Simulation summary

corundum-type Ta2Mg4O9 | HSEsol | calculated Eg^dir 6.01 eV
sodium lutetium sulfide (NaLuS2) (No. 166), based on the r2SCAN crystal structure | HLE17 | calculated Eg^dir 4.53 eV
Nb2Rb3AsSe11 (No. 9) | B3LYP | calculated Eg^dir 2.50 eV
PbCl2-type thorium disulphide (No. 62) | r2SCAN0 | calculated Eg^dir 2.75 eV
cubic dilithium sulfide | HSE06 | calculated Eg^dir 5.39 eV
half-Heusler NiHoSb | HSE06+D3 (remark: 4f levels left out) | calculated Eg^dir 1.63 eV
ZrLa2S5 (No. 62), based on the r2SCAN crystal structure | G0W0@r2SCAN | calculated Eg^dir 2.30 eV
argyrodite-type Ag7AsS6 | r2SCANh | calculated Eg^dir 1.49 eV